Calculated properties

| Formula | Symmetry | Method | Remark | ΔHf [eV atom⁻¹] |
|---|---|---|---|---|
| Co2ZrGe2 | I4/mmm | DFT-r2SCAN | - | -0.43 |
| Ba2GaNbO6 | Fm-3m | DFT-PBEsol | - | -2.82 |
| KLiTe | P-6m2 | optPBE-vdW | - | -1.09 |
| Sc2FePd | P4/mmm | DFT-r2SCAN | - | -0.45 |
| KRuO3 | P4/mmm | DFT-r2SCAN | - | -1.31 |
| Eu2Co4AsP3 | Amm2 | DFT-r2SCAN | doubtful: it relaxed to a cell whose proportions differ from the given one's by over 8% | -0.87 |
| Hg2SnPbP4 | I-4 | DFT-r2SCAN | - | 0.07 |
| Y2ZnSnN4 | Pm | MACE-MPA-0+D3(BJ) (machine-learned potential) | - | -0.79 |